Calculated properties

According to DFT (r2SCAN), a (110) slab of Mg2Sc2Pd (I4/mmm) (9.2 Å film) has an average nearest-neighbor distance of 2.842 Å, a film thickness measured between the outermost atomic centers of 6.971 Å and a min. internuclear distance of 2.644 Å. At the DFT (r2SCAN) level, the (100) surface of BaSrGe3 (Cmcm) (9.7 Å film) shows an average nearest-neighbor distance of 2.832 Å, a film thickness measured between the outermost atomic centers of 8.482 Å and a min. internuclear distance of 2.430 Å. According to DFT (r2SCAN), the (001) surface of Sc4FeTe (C2/c) (7.6 Å film) has an average nearest-neighbor distance of 2.497 Å, a film thickness measured between the outermost atomic centers of 6.214 Å and a min. internuclear distance of 2.209 Å. According to DFT (PBEsol), a (10-10) film of TiTaAl (about 8 Å thick, with In for the outermost Al) has an average nearest-neighbor distance of 2.632 Å, a separation of the outermost nuclei along the surface normal of 7.097 Å and a first-neighbor distance from a substitutional site to the film's host atoms of 2.729 Å. According to hybrid DFT (HSE06), a (100) slab of LaBS3 (P2_1/m) (5.0 Å film) has an average nearest-neighbor distance of 2.009 Å, a film thickness measured between the outermost atomic centers of 3.520 Å and a min. internuclear distance of 1.793 Å. At the DFT (r2SCAN) level, a (110) slab of Sc2PdAg (P4/mmm) (14.1 Å film) shows an average nearest-neighbor distance of 2.800 Å, a film thickness measured between the outermost atomic centers of 11.84 Å and a min. internuclear distance of 2.670 Å. At the DFT (PBEsol) level, a (001) film of ErTiGe (about 8 Å thick, with Y for the outermost Er) shows an average nearest-neighbor distance of 2.795 Å, a separation of the outermost nuclei along the surface normal of 5.140 Å and a first-neighbor distance from a substitutional site to the film's host atoms of 2.919 Å. At the hybrid DFT (HSE06) level, a (11-20) slab of Hf2TiSiC4 (P3m1) (6.8 Å film) shows an average nearest-neighbor distance of 1.968 Å, a film thickness measured between the outermost atomic centers of 5.357 Å and a min. internuclear distance of 1.816 Å. According to hybrid DFT (HSE06), a (10-10) slab of Pb4Cd2Se5Te (P-3m1) (3.7 Å film) has an average nearest-neighbor distance of 2.694 Å, a film thickness measured between the outermost atomic centers of 4.083 Å and a min. internuclear distance of 2.489 Å. According to DFT (r2SCAN), a sheet of Ga4TeSeS2 has an average nearest-neighbor distance of 2.398 Å, a separation of the outermost nuclei along the surface normal of 4.999 Å, an a-axis lattice constant of 3.767 Å, a b lattice parameter of 6.484 Å, a mean bond length at the Se site for 3-fold coordination of 2.475 Å and a mean bond length at the Te site for 3-fold coordination of 2.619 Å. At the DFT (r2SCAN) level, the (10-10) surface of NbCoP (P-62m) (5.2 Å film) shows an average nearest-neighbor distance of 2.354 Å, a film thickness measured between the outermost atomic centers of 4.023 Å and a min. internuclear distance of 2.281 Å. At the DFT (r2SCAN) level, a (010) slab of IrNi5 (Amm2) (5.1 Å film) shows an average nearest-neighbor distance of 2.395 Å, a film thickness measured between the outermost atomic centers of 3.751 Å and a min. internuclear distance of 2.361 Å. At the hybrid DFT (HSE06) level, a (100) slab of LiInS2 (Pna2_1) (10.3 Å film) shows an average nearest-neighbor distance of 2.379 Å, a film thickness measured between the outermost atomic centers of 8.501 Å and a min. internuclear distance of 2.296 Å. According to DFT (r2SCAN), a (001) slab of theta-CuGa2 (5.8 Å film) has an average nearest-neighbor distance of 2.616 Å, a film thickness measured between the outermost atomic centers of 3.396 Å and a min. internuclear distance of 2.616 Å. According to DFT (r2SCAN), a (110) slab of Ti2Nb2CN3 (P4mm) (6.5 Å film) has an average nearest-neighbor distance of 2.074 Å, a film thickness measured between the outermost atomic centers of 4.728 Å and a min. internuclear distance of 1.985 Å. At the DFT (r2SCAN) level, the (001) surface of ZrTiAg (P4/nmm) (9.3 Å film) shows an average nearest-neighbor distance of 2.866 Å, a film thickness measured between the outermost atomic centers of 7.931 Å and a min. internuclear distance of 2.731 Å. According to DFT (r2SCAN), a (110) slab of V2MoCr (Fm-3m) (8.4 Å film) has an average nearest-neighbor distance of 2.492 Å, a film thickness measured between the outermost atomic centers of 6.376 Å and a min. internuclear distance of 2.469 Å. According to hybrid DFT (HSE06), a (100) slab of Zr3TiO8 (Cmmm) (10.1 Å film) has an average nearest-neighbor distance of 1.957 Å, a film thickness measured between the outermost atomic centers of 9.335 Å and a min. internuclear distance of 1.821 Å. At the DFT (r2SCAN) level, the (010) surface of CoPt5 (Cmmm) (17.4 Å film) shows an average nearest-neighbor distance of 2.688 Å, a film thickness measured between the outermost atomic centers of 15.44 Å and a min. internuclear distance of 2.639 Å. At the r²SCAN+D3(BJ) level, a sheet of HfTaSnSe6 (Cm) (1 layer) shows an average nearest-neighbor distance of 2.625 Å, a separation of the outermost nuclei along the surface normal of 3.197 Å, an a-axis lattice constant of 3.683 Å and a b lattice parameter of 19.77 Å. At the DFT (r2SCAN) level, a (110) slab of Hf4CuZn3 (P4/mmm) (11.4 Å film) shows an average nearest-neighbor distance of 2.788 Å, a film thickness measured between the outermost atomic centers of 9.353 Å and a min. internuclear distance of 2.650 Å. At the DFT (r2SCAN) level, the (11-20) surface of In2Ga3PSb4 (R3m) (4.3 Å film) shows an average nearest-neighbor distance of 2.571 Å, a film thickness measured between the outermost atomic centers of 3.216 Å and a min. internuclear distance of 2.294 Å. According to hybrid DFT (HSE06), the (001) surface of wolframite-type MgMoO4 (P2/c) (7.3 Å film) has an average nearest-neighbor distance of 1.811 Å, a film thickness measured between the outermost atomic centers of 6.853 Å and a min. internuclear distance of 1.733 Å. According to DFT (r2SCAN), a (010) slab of Ga4N3As (Cm) (5.0 Å film) has an average nearest-neighbor distance of 1.953 Å, a film thickness measured between the outermost atomic centers of 4.570 Å and a min. internuclear distance of 1.846 Å.